[r2SCAN meta-GGA] Rh [Fm-3m], in uniaxial strain normal to (110), lateral lattice held (remark: run without spin, though a magnetic state lies lower at the highest stress): volume change at 1.2% tensile strain = 1.2 %, volume change at 3% tensile strain = 3.0 %, volume change at 6% tensile strain = 6.0 %, volume change at 9% tensile strain = 9.0 %
[DFT (PBEsol)] cobalt (Co) [No. 194], sheared along [0001] on (11-20), cell otherwise free to relax: volumetric strain at a shear strain of 1.4% = 0.0 %, volumetric strain at a shear strain of 3.5% = 0.0 %, volumetric strain at a shear strain of 7% = 0.2 %, volumetric strain at a shear strain of 10.5% = 0.5 %
[r2SCAN meta-GGA] indium phosphide (InP) [No. 216], ordered alloy with arsenic at a site fraction x = 1/8 on the phosphorus sublattice, cell formula In₈P₇As, SG F-43m, charge 0, tensile axis [111], other σij = 0: volume change at 1% tensile strain = 0.6 %, volume change at 2.5% tensile strain = 1.4 %, volume change at 5% tensile strain = 2.9 %, volume change at 7.5% tensile strain = 4.6 %, volume change at 10% tensile strain = 6.3 %, volume change at 12.5% tensile strain = 8.3 %
[r2SCAN meta-GGA] BaSnO3 [Pm-3m], cubic perovskite structure, in tension along [111], other stresses relaxed: volume change at 1% tensile strain = 0.5 %, volume change at 2.5% tensile strain = 1.4 %, volume change at 5% tensile strain = 2.8 %, volume change at 7.5% tensile strain = 4.3 %, volume change at 10% tensile strain = 5.8 %